Within r²SCAN with semicore states, a Ga atom (bonded to 4 O at 1.82 to 1.88 Å) in low-density a-InGaZnO4 model with ρ = 5.53 g·cm⁻³ (pristine structure from quench run 3) (remark: such values missed their lab check; a learned potential made the glass) is found to have a C_Q(⁷¹Ga) of -12.4 MHz.